Simulation summary

When PdZrSr₂O₆ (Fm3̄m, no. 225) is calculated with OFR2 (remark: doubtful), the CBM effective mass is 0.38 m0.

When PdMnCo₂ (P4/nmm, no. 129) is calculated with HISS, the net magnetic moment μ is 1.9 μ_B/atom.